Calculated properties

Calculations on orthorhombic RaH2Cl4 (space group Fddd, orthorhombic) with r2SCAN+rVV10 yield a VB1–VB2 splitting of 0.02 eV.